We ran LAK on r2SCAN geometries on a Ga atom (bonded to 4 O; 2.60 Å from the defect) at interstitial H (charge +1; as a hydroxyl; nearest metals Zn at 2.5 Å, Ga at 2.6 Å, In at 2.6 Å, Zn at 2.9 Å and In at 3.1 Å) in amorphous InGaZnO4 cooled from the melt at 270 K/ps (remark: such values missed their lab check; a learned potential made the glass; the sign means little, as η is near 1) and found that its ⁷¹Ga C_Q is -21.5 MHz.